Q: What does LAK on r2SCAN geometries give for an In atom (bonded to 6 O; 3.12 Å from the defect) at interstitial H (charge -1; as a hydroxyl; nearest metals In at 2.8 Å, In at 2.8 Å, In at 2.9 Å, In at 3.0 Å and In at 3.1 Å) in amorphous 2:1:1 indium-gallium-zinc oxide (remark: such values missed their lab check, which had only other elements; a learned potential made the glass; it may ionize in a larger cell; metals trap two of the electrons, and in HSE06 such forms are almost never as stable as charge +1; includes a lasting rearrangement of the glass)?
A: The ¹¹⁵In C_Q is 343 MHz.

Task: estimate the DFT (r2SCAN) result for an In atom (bonded to 5 O; 3.80 Å from the defect) at interstitial H (charge -1; as H on metal; nearest metals Zn at 1.7 Å, Ga at 1.7 Å, Ga at 3.1 Å, In at 3.4 Å and In at 3.4 Å) in glassy InGaZnO4 (remark: such values missed their lab check, which had only other elements; a learned potential made the glass; usually not the lowest form at this charge; includes a lasting rearrangement of the glass).
Answer: ¹¹⁵In C_Q -154 MHz and η (EFG) 0.27

Task: estimate the r2SCAN with semicore states result for an In atom (bonded to 6 O at 2.07 to 2.30 Å) in glassy In2O3 (undefected host, quenched structure no. 3) (remark: such values missed their lab check, which had only other elements; a learned potential made the glass).
Answer: ¹¹⁵In C_Q -139 MHz

Task: estimate the HSE06 on r2SCAN geometries result for an In atom (with a share of the trapped electrons; neighbours O at 2.09, 2.18, 2.24, 2.33 and 2.39 Å; nearest metal Ga at 2.59 Å; 1.96 Å from the defect) at an O vacancy (charge 0; the missing O was bonded to 1 In, 1 Ga and 1 Zn; nearest metals Ga at 1.6 Å, Zn at 1.8 Å, In at 2.0 Å, Zn at 3.4 Å and Ga at 3.5 Å) in amorphous In-Ga-Zn oxide (In:Ga:Zn = 1:2:1) (remark: such values missed their lab check, which had only other elements; a learned potential made the glass).
Answer: ¹¹⁵In C_Q -279 MHz and η (EFG) 0.76